First-principles data

According to DFT-HSE06, orthorhombic SrMgPt2Ga4 (space group Amm2, no. 38) (remark: doubtful: it includes the strain energy of another functional's geometry) has a formation energy of -0.7 eV/atom.
At the DFT-r2SCAN level, tetragonal Cs3RbS2 (space group P-4m2, no. 115) shows a mean atomic volume of 44 Å³ per atom.
According to PET-OMAD-S (machine-learned potential), rhombohedral Pb3SnS3Se (space group R3m, no. 160) has a min. optical phonon freq. at Γ (imag. as negative) of 34.28 cm-1.
At the PET-MAD-S 1.6 (machine-learned potential) level, cubic LaAu4Pd (space group F-43m, no. 216) shows a Hill shear modulus of 25.18 GPa, an E_Hill of 70.46 GPa, an elastic stiffness coefficient c11 of 144.7 GPa, an elastic stiffness coefficient c12 of 102.1 GPa, an elastic stiffness coefficient c44 of 28.17 GPa and a Poisson's ratio (Voigt–Reuss–Hill average) of 0.399.